Calculated properties

delafossite PdRhO2, uniaxial [0001] strain of -2.4% by MACE-MPA-0 (machine-learned potential) -> strain energy per atom 5.236 meV/atom, uniaxial stress σ (positive in tension) -5.579 GPa
Ti2Al2O7 in C2/c, uniaxial [001] strain of +2.25% by DFT (PBEsol) -> strain energy per atom 1.348 meV/atom, uniaxial stress σ (positive in tension) 0.585 GPa
Bi2UO6 in P-3m1, +0.5% biaxial strain parallel to (0001) by PBEsol+SOC -> strain energy per atom 0.545 meV/atom, avg. in-plane stress (+ = tension) 1.208 GPa
InAlNi2 in Pmma, shear strain of +3.6% between the [010] and [100] directions by MACE-MPA-0 (machine-learned potential) -> strain energy per atom 2.654 meV/atom, shear component of the stress tensor 1.479 GPa
W2Mo in Cmcm, +1.6% biaxial strain in the (001) plane by CHGNet 0.3.0 (machine-learned potential) -> strain energy per atom 6.343 meV/atom, avg. in-plane stress (+ = tension) 3.994 GPa
Ga2Al3N5 in Imm2, +6.75% shear strain between [001] and [100] by CHGNet 0.3.0 (machine-learned potential) -> strain energy per atom 15.93 meV/atom, shear component of the stress tensor 6.773 GPa
Ni3CuAl2 in P3m1, -1.2% biaxial strain in the (11-20) plane by EAM (force field) (remark: doubtful: it relaxed to a cell whose proportions differ from the given one's by over 8%) -> strain energy per atom 1.476 meV/atom, avg. in-plane stress (+ = tension) -1.544 GPa
ScGe2SbTe5 in P3m1, +2% biaxial strain in the (0001) plane by rev-vdW-DF2 -> strain energy per atom 5.554 meV/atom, avg. in-plane stress (+ = tension) 1.513 GPa